Calculated properties

Within TPSS, SiC (C2/m) (-1.2% uniaxial strain along [100]) is found to have a calculated E<sub>g</sub>^dir of 1.033 eV. Experiment gives unstrained SiC (3C, F-43m) a smallest direct gap of 6.0 eV (298 K).
Na2LiSb (F-43m) was studied in DFT (PBEsol), where its formation enthalpy equals -0.47 eV atom⁻¹.
Within HSE12, WSTe (F-43m) is found to have a D(E) averaged from about 0.4 eV below to about 0.4 eV above E<sub>F</sub> of 0.506 states/eV per atom.
tetragonal Hf<sub>2</sub>Mo<sub>2</sub>C<sub>3</sub> (I4/mmm) was studied in AM05 (remark: doubtful: it includes the strain energy of another functional's geometry), where its formation enthalpy equals -0.50 eV atom⁻¹.
tetragonal Ti<sub>3</sub>NbZn<sub>2</sub> (P4/mmm) was studied in HSE06 hybrid DFT, where its lowest ω<sub>opt</sub>(Γ) (< 0 if imaginary) equals 110.8 cm-1.
Within DFT-LDA, cubic NbRuAs (F-43m) is found to have a K<sub>0</sub> of 212 GPa.
BaSr2CaO4 (P4/mmm) was studied in SevenNet-0 (machine-learned potential), where its V/N equals 18.2 A^3/atom.
Within DFT (PBEsol), monoclinic Ba<sub>2</sub>BiNbO<sub>6</sub> (C2/m) (remark: doubtful) is found to have a hole conductivity effective mass (directional harmonic mean) of 0.398 m0.